Computed values

Calculations on trigonal MoWSe<sub>2</sub>S<sub>2</sub> (P3m1) (4 + 4 superlattice) with rVV10 yield a volumetric mass density of 6.975 g/cm^3, a mean distance to the closest neighbouring atom of 2.505 Å, a cell parameter a of 3.281 Å, a lattice parameter c of 25.63 Å, a mean Se–neighbor distance (3 nearest neighbors) of 2.557 Å and a mean S–neighbor distance (3 nearest neighbors) of 2.453 Å. Calculations on a sheet of indium(II) sulfide (two layers, turned 180°, S over a hollow) with PBE+D3(BJ) yield a cell parameter a of 3.880 Å, a mean distance to the closest neighbouring atom of 2.537 Å, a vertical distance between the top and bottom atoms of 13.20 Å and a center-to-center interlayer distance of 8.014 Å. With PBE+D3(BJ), we obtain for a sheet of manganese disulphide (remark: not the ground state) a ΔH<sub>f</sub> of -0.63 eV/atom. With DFT-PBE, we obtain for half-Heusler titanium nickel stannide a ΔH<sub>f</sub> of -0.55 eV/atom. Calculations on a sheet of GeSSe (two layers, turned 180°, Se over S) with SevenNet-l3i5+D3(BJ) (machine-learned potential) yield an interlayer binding energy E<sub>b</sub> of the two sheets of 0.225 J m-2. With MACE-MPA-0 (machine-learned potential), we obtain for Cd2MgZnS2Se2 (P3m1) (1 + 1 superlattice) a C44 of 14.42 GPa, a ν (Hill average) of 0.344, a longitudinal sound velocity v<sub>l</sub> (polycrystalline) of 4.077 km/s, an aggregate shear-wave velocity V<sub>S</sub> of 1.989 km/s and an elastic Debye temperature θ<sub>D</sub> of 224.9 K. With optB88-vdW, we obtain for monoclinic CaSrN (P2/c) (2 + 2 superlattice) a DOS within ~0.4 eV of E<sub>F</sub> of 0.324 states/eV per atom. Calculations on Ti2WMoSi4 (Pmm2) with DFT-PBE yield an atomic volume of 14.8 Å³ per atom. With HSE06@PBE, we obtain for tetragonal Zn<sub>4</sub>S<sub>2</sub>TeSe (I-42m) a theoretical E<sub>g</sub> of 2.30 eV. Calculations on orthorhombic SnTiO<sub>4</sub> (Cmmm) (1 + 1 superlattice) with MACE-MPA-0 (machine-learned potential) yield an atomic volume of 11.6 Å³ per atom. With PBEsol+D3, we obtain for a sheet of InBiSeTe<sub>2</sub> (remark: doubtful) an E<sub>vac</sub> − E<sub>CBM</sub> of 4.89 eV. With RPBE, we obtain for monoclinic CoFeSb<sub>2</sub>PS (Pm) (1 + 1 superlattice) (remark: doubtful: it includes the strain energy of another functional's geometry) a ΔH<sub>f</sub> of -0.17 eV/atom.